Relaxed structures from a DFT study of an ordered monolayer of the carboxylic acid C5H10O2 (R-COOH → RCOO* + ½ H2, R = butyl) on bare Re(0001)

They can include metastable forms, forms that only their symmetry keeps from distorting, and reference structures, such as a clean host or a free molecule. Many lattices were held, and may come from another functional. Learned potentials proposed many of the starting structures, and made any amorphous part.

A slab (5 C, 9 H, 2 O and 12 Re atoms), relaxed in rev-vdW-DF2 with the first 6 atoms held:
28
Lattice="0 4.7658 0 -4.1273 -2.3829 0 0 0 36" pbc="T T F"
Re -1.376 -0.794 1
Re -2.752 1.589 1
Re 0 1.589 1
Re -2.752 -1.589 3.226
Re -1.376 0.794 3.226
Re 0 3.177 3.226
Re -2.746 1.595 5.521
Re -0.003 1.581 5.521
Re -1.398 -0.782 5.552
Re -4.124 0.793 7.565
Re -2.75 -1.588 7.704
Re -1.375 0.793 7.703
O -2.612 -1.388 9.824
O -1.487 0.577 9.828
C -2.142 -0.352 10.412
C -2.458 -0.195 11.879
H -3.456 0.287 11.911
H -1.316 1.604 12.185
H -2.597 -1.2 12.31
H -0.483 0.132 12.696
C -1.469 0.634 12.689
C -1.959 0.846 14.122
H -2.935 1.366 14.091
H -2.159 -0.136 14.587
H -0.794 2.632 14.577
C -0.991 1.633 14.998
H -0.021 1.115 15.084
H -1.389 1.768 16.016

A slab (5 C, 9 H, 2 O and 12 Re atoms), relaxed in rev-vdW-DF2 with the first 6 atoms held:
28
Lattice="0 4.7658 0 -4.1273 -2.3829 0 0 0 36" pbc="T T F"
Re -1.376 -0.794 1
Re -2.752 1.589 1
Re 0 1.589 1
Re -2.752 -1.589 3.226
Re -1.376 0.794 3.226
Re 0 3.177 3.226
Re -1.395 -0.787 5.524
Re -0.013 1.583 5.52
Re -2.745 1.603 5.551
Re -0.011 3.174 7.567
Re -2.763 -1.591 7.7
Re -1.389 0.798 7.701
O -1.528 0.993 9.834
O -2.662 2.954 9.816
C -2.052 2.003 10.417
C -1.981 2.087 11.919
H 0 4.332 12.138
H -1.888 3.152 12.185
H -1.08 1.558 12.266
H -3.275 0.419 12.407
C -3.227 1.506 12.601
C -3.212 1.786 14.104
H -3.157 2.879 14.259
H -2.286 1.374 14.542
H -1.229 4.021 14.454
H -0.339 2.516 14.769
C -0.288 3.613 14.855
H -0.244 3.864 15.926

A slab (10 C, 18 H, 4 O and 28 Re atoms), relaxed in rev-vdW-DF2 with the first 14 atoms held:
60
Lattice="-6.8788 -7.1486 0 4.1273 -2.3829 0 0 0 36" pbc="T T F"
Re -2.752 -7.943 1
Re -4.127 -5.56 1
Re -1.376 -5.56 1
Re -2.752 -3.177 1
Re 0 -3.177 1
Re 2.751 -3.177 1
Re 1.376 -0.794 1
Re -5.503 -6.354 3.226
Re -2.751 -6.354 3.226
Re 0 -6.354 3.226
Re -1.376 -3.971 3.226
Re 1.376 -3.971 3.226
Re 0 -1.589 3.226
Re 2.752 -1.589 3.226
Re -2.771 -7.927 5.522
Re -4.137 -5.542 5.522
Re -0.025 -3.188 5.525
Re 2.721 -3.18 5.527
Re 1.363 -0.795 5.509
Re -1.399 -5.562 5.554
Re -2.766 -3.165 5.568
Re -5.526 -6.386 7.587
Re 0.009 -1.568 7.594
Re 2.747 -1.595 7.614
Re -2.771 -6.368 7.699
Re -0.044 -6.374 7.677
Re 1.373 -3.953 7.72
Re -1.385 -3.938 7.686
O -2.533 -6.524 9.803
O -0.272 -6.474 9.813
O 1.54 -4.141 9.817
O -1.483 -3.731 9.815
C -1.398 -6.685 10.377
C -2.026 -2.745 10.413
H -6.293 -6.817 10.898
H -4.524 -6.691 10.911
C -5.43 -6.481 11.508
C -1.403 -7.341 11.732
C -1.976 -2.677 11.918
H 0.971 -2.028 11.855
H 2.705 -1.79 12.075
H -0.828 -4.475 12.235
H -1.172 -1.963 12.181
H -2.33 -7.089 12.27
H -0.54 -6.993 12.321
H 1.217 -4.584 12.257
H -2.569 -4.7 12.357
C 1.725 -1.618 12.549
C -1.749 -4.008 12.622
C -5.379 -7.278 12.81
H -6.314 -7.126 13.381
H -4.565 -6.885 13.45
H 1.689 -2.207 13.481
C -1.668 -3.845 14.141
H -0.78 -3.235 14.392
H -2.541 -3.263 14.491
H -0.745 -5.778 14.575
H -2.518 -5.778 14.69
C -1.614 -5.177 14.888
H -1.544 -5.028 15.976

A slab (10 C, 18 H, 4 O and 28 Re atoms), relaxed in rev-vdW-DF2 with the first 14 atoms held:
60
Lattice="-6.8788 2.3829 0 -5.503 -4.7658 0 0 0 36" pbc="T T F"
Re -8.255 -3.177 1
Re -5.503 -3.177 1
Re -9.63 -0.794 1
Re -6.879 -0.794 1
Re -4.127 -0.794 1
Re -1.376 -0.794 1
Re -5.503 1.589 1
Re -6.879 -3.972 3.226
Re -11.006 -1.589 3.226
Re -8.255 -1.589 3.226
Re -5.503 -1.589 3.226
Re -2.752 -1.589 3.226
Re -6.879 0.794 3.226
Re -4.127 0.794 3.226
Re -8.251 -3.184 5.492
Re -9.636 -0.79 5.522
Re -6.867 -0.8 5.526
Re -1.362 -0.81 5.514
Re -5.485 -3.183 5.562
Re -4.134 -0.819 5.566
Re -5.511 1.593 5.55
Re -6.894 -3.95 7.587
Re -8.24 -1.594 7.59
Re -4.105 0.807 7.583
Re -11.006 -1.614 7.714
Re -5.506 -1.575 7.742
Re -2.734 -1.612 7.669
Re -6.884 0.801 7.69
O -2.895 -1.488 9.774
O -5.146 -1.287 9.847
O -6.857 1.02 9.801
O -11.257 -1.774 9.852
C -3.984 -1.182 10.37
C -6.406 2.044 10.416
H -9.431 -3.347 10.55
H -7.796 -3.957 10.775
H -8.855 -1.031 11.283
C -3.258 0.949 11.298
H -7.166 -1.528 11.411
C -3.816 -0.444 11.673
C -6.663 2.101 11.905
C -8.115 -1.474 11.971
H -5.665 -2.939 12.144
H -0.832 -0.591 12.059
H -4.78 -0.368 12.197
H -3.972 -3.387 12.323
H -3.1 -0.979 12.32
H -6.06 1.298 12.367
C -8.567 -2.851 12.464
C -4.998 -3.707 12.57
H -7.971 -0.773 12.812
H -9.508 -2.758 13.035
H -7.828 -3.271 13.17
C -5.167 -3.766 14.089
H -6.165 -4.174 14.336
H -5.733 -1.679 14.369
H -11.317 -2.101 14.511
H -3.99 -1.988 14.551
C -4.992 -2.401 14.753
H -5.115 -2.461 15.845

A slab (10 C, 18 H, 4 O and 28 Re atoms), relaxed in rev-vdW-DF2 with the first 14 atoms held:
60
Lattice="-6.8788 -7.1486 0 4.1273 -2.3829 0 0 0 36" pbc="T T F"
Re -2.752 -7.943 1
Re -4.127 -5.56 1
Re -1.376 -5.56 1
Re -2.752 -3.177 1
Re 0 -3.177 1
Re 2.751 -3.177 1
Re 1.376 -0.794 1
Re -5.503 -6.354 3.226
Re -2.751 -6.354 3.226
Re 0 -6.354 3.226
Re -1.376 -3.971 3.226
Re 1.376 -3.971 3.226
Re 0 -1.589 3.226
Re 2.752 -1.589 3.226
Re -5.514 -7.929 5.53
Re -4.143 -5.571 5.508
Re -2.74 -3.182 5.533
Re -0.015 -3.179 5.517
Re 2.741 -3.156 5.515
Re -2.774 -7.94 5.567
Re -1.397 -5.544 5.554
Re -0.028 -6.335 7.569
Re 1.358 -3.971 7.603
Re 0.004 -1.616 7.586
Re -5.501 -6.346 7.69
Re -2.767 -6.331 7.674
Re 2.743 -1.632 7.714
Re -1.397 -3.953 7.756
O -5.689 -6.423 9.809
O -2.691 -6.152 9.809
O 3.056 -1.768 9.812
O -1.767 -4.09 9.856
C -2.681 -9.025 10.387
C -2.386 -5.072 10.41
H -0.61 -2 10.959
H 1.152 -1.822 10.982
C 0.237 -1.629 11.568
C -2.82 -4.905 11.843
H -3.824 -4.435 11.8
C 0.101 -0.104 11.762
H -0.036 -4.319 11.868
H -3.632 -6.876 12.146
H 1.66 -3.98 12.207
H -5.912 -6.865 12.323
H -2.161 -4.172 12.332
H 3.305 -2.239 12.31
H -1.926 -6.731 12.581
C -2.9 -6.209 12.632
C 0.643 -3.884 12.617
C 0.3 -2.417 12.877
H -0.662 -2.335 13.417
H 0.585 -4.492 13.536
H 1.059 -1.969 13.545
C -3.275 -5.972 14.095
H -4.231 -5.416 14.141
H -4.166 -7.928 14.464
H -2.519 -5.314 14.564
H -2.445 -7.828 14.892
C -3.395 -7.269 14.895
H -3.667 -7.077 15.944

A slab (5 C, 9 H, 2 O and 16 Re atoms), relaxed in rev-vdW-DF2 with the first 8 atoms held:
32
Lattice="-2.7515 -4.7658 0 4.1273 -2.3829 0 0 0 36" pbc="T T F"
Re 1.376 -5.56 1
Re 0 -3.177 1
Re 2.751 -3.177 1
Re 1.376 -0.794 1
Re -1.376 -3.971 3.226
Re 1.376 -3.971 3.226
Re 0 -1.589 3.226
Re 2.752 -1.589 3.226
Re 1.353 -5.552 5.512
Re 2.741 -3.15 5.535
Re -0.016 -3.147 5.514
Re 1.358 -0.797 5.561
Re 1.364 -3.976 7.589
Re -1.392 -3.948 7.593
Re -0.012 -6.328 7.715
Re -0.02 -1.593 7.705
O 0.235 -1.675 9.819
O 2.492 -1.586 9.85
C 1.362 -1.802 10.414
H 0.758 -4.333 10.961
H 2.503 -4.063 11.001
C 1.577 -3.925 11.584
H 1.371 -6.622 11.837
C 1.356 -2.41 11.79
H -1.065 -3.871 12.163
H 0.394 -2.208 12.283
H 2.166 -1.989 12.402
C -2.078 -3.804 12.587
C 1.678 -4.731 12.88
H 0.724 -4.682 13.435
H -2.108 -4.428 13.495
H 2.439 -4.275 13.542

A slab (5 C, 9 H, 2 O and 16 Re atoms), relaxed in rev-vdW-DF2 with the first 8 atoms held:
32
Lattice="2.7515 4.7658 0 -5.503 0 0 0 0 36" pbc="T T F"
Re -2.751 1.589 1
Re 0 1.589 1
Re -1.376 3.971 1
Re 1.376 3.971 1
Re -4.127 0.794 3.226
Re -1.376 0.794 3.226
Re -2.751 3.177 3.226
Re 0 3.177 3.226
Re -2.752 1.61 5.526
Re 0 1.61 5.527
Re -1.376 3.964 5.515
Re 1.375 3.961 5.548
Re -4.128 0.771 7.582
Re -1.376 0.816 7.586
Re -2.764 3.186 7.705
Re 0.01 3.186 7.712
O -2.996 3.128 9.827
O 0.243 3.138 9.843
C 1.38 3.026 10.422
H -2.259 1.627 11.844
C 1.381 2.711 11.9
H 0.691 1.858 12.038
H -2.095 3.286 12.405
H 0.905 3.558 12.431
C -2.744 2.394 12.476
H -0.928 0.804 13.895
C -2.814 1.902 13.922
H -3.461 1.005 13.969
C -1.438 1.573 14.501
H -0.789 2.464 14.513
H -3.309 2.665 14.552
H -1.509 1.195 15.533

A slab (5 C, 9 H, 2 O and 16 Re atoms), relaxed in rev-vdW-DF2 with the first 8 atoms held:
32
Lattice="-2.7515 -4.7658 0 4.1273 -2.3829 0 0 0 36" pbc="T T F"
Re 1.376 -5.56 1
Re 0 -3.177 1
Re 2.751 -3.177 1
Re 1.376 -0.794 1
Re -1.376 -3.971 3.226
Re 1.376 -3.971 3.226
Re 0 -1.589 3.226
Re 2.752 -1.589 3.226
Re -1.393 -5.533 5.515
Re 1.365 -5.54 5.537
Re 2.73 -3.169 5.508
Re -0.019 -3.188 5.566
Re -0.015 -1.552 7.586
Re 2.74 -1.584 7.599
Re -1.396 -3.969 7.729
Re 1.368 -3.942 7.7
O -1.115 -3.752 9.835
O 1.14 -3.822 9.828
C 0.023 -3.615 10.41
H 2.598 -2.351 10.806
H -1.028 -5.742 11.475
H -0.558 -2.124 11.734
C 0.001 -3.075 11.821
C 2.277 -1.889 11.757
H 1.456 -5.715 11.986
H -0.635 -3.735 12.43
C 1.339 -2.828 12.505
C 0.754 -6.306 12.585
H 1.849 -3.783 12.702
H 4.031 -2.456 12.911
H 0.492 -5.739 13.495
H 1.121 -2.396 13.501

A slab (5 C, 9 H, 2 O and 16 Re atoms), relaxed in rev-vdW-DF2 with the first 8 atoms held:
32
Lattice="-2.7515 -4.7658 0 4.1273 -2.3829 0 0 0 36" pbc="T T F"
Re 1.376 -5.56 1
Re 0 -3.177 1
Re 2.751 -3.177 1
Re 1.376 -0.794 1
Re -1.376 -3.971 3.226
Re 1.376 -3.971 3.226
Re 0 -1.589 3.226
Re 2.752 -1.589 3.226
Re 1.358 -5.546 5.512
Re 2.724 -3.177 5.532
Re 1.344 -0.794 5.516
Re -0.005 -3.158 5.565
Re -0.008 -6.344 7.595
Re -1.411 -3.974 7.597
Re 1.346 -3.975 7.705
Re -0.01 -1.573 7.708
O 1.158 -3.808 9.835
O 0.077 -1.834 9.812
H -1.638 -4.025 10.293
C 0.556 -2.846 10.426
H 0.292 -5.607 10.975
H 3.065 -2.614 11.003
C -1.903 -4.089 11.377
C 0.712 -6.481 11.486
H -1.497 -5.05 11.719
H 2.5 -4.38 11.806
C 0.29 -2.935 11.912
C -1.224 -2.958 12.139
H 0.758 -3.838 12.316
H 0.734 -2.063 12.416
H 0.383 -6.468 12.541
H -1.429 -3.054 13.222
